DFT results

inward diffusion of C at the Co/Si-terminated CoSi(100) surface, 1.3 C atoms/nm², from its most stable site up to 2.15 Å deep to that 2.15 to 4.3 Å deep | RPBE on rescaled rev-vdW-DF2 geometries (remark: not checked against measurements; not the effective barrier, as the route passes a lower minimum that would trap the atom) | energy of the saddle point relative to the starting site, without zero-point energy: 1.71 eV
oxygen in-diffusion at Pd(111), O_ads → O_sub for the weakest-bound of 9 adatoms per cell (15.1 atoms nm⁻²), minimum-energy sites, subsurface site taken within the first 2.15 Å, coadsorbates staying on the surface | rev-vdW-DF2 (remark: not checked against measurements; metastable, as a structure with a displaced host atom lies over 1 eV lower; the highest saddle may be that of a move along the surface; the saddle leads to a state with a displaced host atom; not the effective barrier, as the route passes a lower minimum that would trap the atom) | energy of the saddle point relative to the starting site, without zero-point energy: 0.61 eV
out-diffusion of silicon at the Al-terminated (001) surface of θ-CuAl2, 1.4 Si atoms/nm², from the most stable site 2.15–5 Å below the surface to the most stable surface site | BEEF-vdW on rescaled rev-vdW-DF2 geometries (remark: not checked against measurements; metastable, as a structure with a displaced host atom lies lower; a lower minimum on the inner side makes the barrier from there higher; the saddle leads to a state with a displaced host atom; not the effective barrier, as the route passes a lower minimum that would trap the atom) | energy of the saddle point relative to the starting site, without zero-point energy: 0.23 eV
outward diffusion of O at the Co/Si-terminated CoSi2(110) surface, 1.2 O atoms/nm², from its most stable site 2.15 to 4.3 Å deep to that up to 2.15 Å deep | rev-vdW-DF2 (remark: not checked against measurements; not the effective barrier, as the route passes a lower minimum that would trap the atom) | energy of the saddle point relative to the starting site, without zero-point energy: 0.73 eV